First-principles data

A surface C atom (bonded to 3 H, and to C of the adsorbate; 0.7 Å above the adsorbate-free surface's top heavy atom) beside reacted acetylacetone (enol) (turned into C6H11O2 (with CH3 from the slab, on Si)) on CH3-terminated amorphous SiO2 (4.1 Si-CH3 nm⁻²) (areal coverage of 0.69 per square nanometer) was studied in r2SCAN on r2SCAN+rVV10 geometries (remark: one small patch, and a learned potential made the glass; other products may be lower), where its Bader charge of C (ground state) equals 0.00 e and its Bader charge of C (with the core hole, counting its charge) equals -1.10 e.